Calculated properties

| crystal | case | method | remark | smallest-magnitude principal value of the ⁵⁹Co hyperfine tensor [MHz] | intermediate-magnitude principal value of the ⁵⁹Co hyperfine tensor [MHz] | principal value of A(⁵⁹Co) with the largest absolute value [MHz] | core spin-polarization correction to the ⁵⁹Co isotropic hyperfine parameter a_iso [MHz] |
|---|---|---|---|---|---|---|---|
| tetragonal O₃SrTi | substitutional Co impurity at the Ti site (CoTi), charge -2, spin 3/2, about Ci symmetry, nucleus: Co with 6 O at 2.05 Å, part of the defect and with the most spin | HSE06 hybrid DFT | transition-metal guests' couplings missed their lab check; some of the distortion may be the host's own; the orbital term is left out, and may be large | -109 | -182 | -219 | -233 |